First-principles data

When a tantalum–magnesium defect pair (Ta_Zr–Mg_Zr) in monoclinic zirconia (charge -2, spin 1/2, about C1 symmetry, nucleus: Zr with 7 O at 2.06 to 2.28 Å, 3.45 Å from the atom with the most spin) is calculated with PBEsol on HSE06 geometries, the net spin on the atom (in its Voronoi cell) is 0.021 electrons.